Sn3GeSi2N8 [Pm] by PBE => minimum first-shell coordination distance d_min of Sn 1.997 Å, maximum distance from Sn to its first-shell neighbors 2.094 Å
ordered Sn0.5Ge0.3Si0.2 [Cm] by PBE => minimum first-shell coordination distance d_min of Sn 2.634 Å, maximum distance from Sn to its first-shell neighbors 2.864 Å
ordered SnGe1.5Si0.5N4 [Pm] by PBE => minimum first-shell coordination distance d_min of Sn 1.991 Å, maximum distance from Sn to its first-shell neighbors 2.110 Å
Pb5SnSe6 [P2/m] by r²SCAN => minimum first-shell coordination distance d_min of Sn 3.037 Å, maximum distance from Sn to its first-shell neighbors 3.037 Å